We ran DFT-PBEsol on the band of the O-H stretch of weakly hydrogen-bonded OH bonded to Si (the lower in wavenumber of 2 such; 2 modes per cell) at the reacting site before the step O-H* + SiMe3Cl → O-SiMe2Cl* + CH4 on Q³ α-cristobalite SiO$_{2}$(101) surface (4.9 SiOH nm⁻²) (1.6 nm² cell) (remark: such values missed their lab check in r2SCAN+rVV10) and found that its intensity-weighted ⟨ν̃_harm⟩ is 3491 1/cm.